Computed values

AgMn2Ti3 (P4/mmm)
functional: revTPSS
total magnetic moment per atom: 0.00 μB per atom

orthorhombic CsH2AsO4
functional: r2SCAN+rVV10
K_0: 27 GPa

GaBa3Ge3 (Imm2)
functional: r²SCAN
volumetric mass density: 5.39 g cm⁻³
energy relative to the most stable decomposition products: 12 meV per atom
E_coh per atom: 3.61 eV/atom
DOS at E_F: 0.38 per eV per atom

In2NbTi3N2 (P3m1)
functional: r²SCAN
volumetric mass density: 7.04 g cm⁻³
energy relative to the most stable decomposition products: 36 meV per atom
E_coh per atom: 5.45 eV/atom
DOS at E_F: 0.54 per eV per atom

CaHoNi2As2 (P63/mmc)
functional: r²SCAN
volumetric mass density: 7.05 g cm⁻³
energy relative to the most stable decomposition products: 4 meV per atom
DOS at E_F: 0.38 per eV per atom

Sn2CuBa (Cmcm)
functional: r²SCAN
total magnetic moment per atom: 0.00 μB per atom

AlPdHf (Amm2), (001) surface plane
functional: r²SCAN
E_surf: 2.06 J m⁻²

C3N3Cl3 (C2/c)
functional: G₀W₀@r2SCAN
calculated lowest direct G₀W₀ quasiparticle gap including SOC: 6.85 eV
calculated minimum direct gap minus fundamental gap from G0W0 with spin-orbit coupling: 0.22 eV

B5H9 (I4mm)
functional: HSE06
calculated minimum direct band gap: 7.13 eV

AlFeLiH6 (P63)
functional: r²SCAN
heat of formation: -0.23 eV/atom

V3P (P42/n)
functional: r²SCAN
volumetric mass density: 5.99 g cm⁻³
energy relative to the most stable decomposition products: -82 meV per atom
E_coh per atom: 5.09 eV/atom
DOS at E_F: 0.64 per eV per atom

PbBa3Cl4F4 (P4mm)
functional: r²SCAN
volumetric mass density: 5.12 g cm⁻³
energy relative to the most stable decomposition products: 9 meV per atom
E_coh per atom: 4.68 eV/atom